When an O atom (bonded to 1 In and 3 Zn at 1.93 to 2.31 Å) in low-density amorphous structure of InGaZnO$_4$ at 5.53 grams per cubic centimetre (defect-free, quenched sample 5) is calculated with LAK on r2SCAN geometries (remark: such values missed their lab check; a learned potential made the glass), the ¹⁷O quadrupole coupling constant (C_Q) is 2.48 MHz.
We ran DFT-r2SCAN on Heusler ScNi$_2$Ga (remark: not checked against measurements) and found that its area fraction of open FS sheets is 98 % and its fraction of the total Fermi surface area in closed hole pockets is 2 %.